First-principles data

r²SCAN+rVV10 run on orthorhombic cesium lead tribromide, (120) slab finished: specific surface energy = 0.27 J/m^2
DFT-PBEsol run on NbZrLiN3 (space group Cmcm, orthorhombic), (100) slab finished: specific surface energy = 1.27 J/m^2
r²SCAN+U+rVV10 run on Ti2Mn2F15 (space group C2, monoclinic), (001) slab (remark: may be polar) finished: specific surface energy = 0.47 J/m^2
DFT-r2SCAN run on Ti2B (space group Fm-3m, cubic), (111) slab finished: specific surface energy = 2.03 J/m^2
DFT-r2SCAN run on ZnAgSc2 (space group P4/mmm, tetragonal), (103) slab finished: specific surface energy = 1.46 J/m^2
DFT-r2SCAN run on OsRu2Zr3B3 (space group P2/m, monoclinic), (110) slab finished: specific surface energy = 3.00 J/m^2
r²SCAN+rVV10 run on ZnSi2CN2 (space group P6_3mc, hexagonal), (10-10) slab finished: specific surface energy = 2.23 J/m^2
DFT-r2SCAN run on Al2Ru (space group P6_222, hexagonal), (11-21) slab finished: specific surface energy = 2.07 J/m^2
DFT-r2SCAN run on RuNiTc2 (space group Cmcm, orthorhombic), (041) slab, no spin finished: specific surface energy = 3.05 J/m^2
r²SCAN+rVV10 run on BiSrO2Cl (space group I4mm, tetragonal), (105) slab (remark: may be polar) finished: specific surface energy = 0.63 J/m^2
DFT-r2SCAN run on Hg3Na16Te8 (space group R-3m, rhombohedral), (01-18) slab finished: specific surface energy = 0.21 J/m^2
r²SCAN+rVV10 run on Al3SbP2 (space group Cc, monoclinic), (33-1) slab finished: specific surface energy = 0.98 J/m^2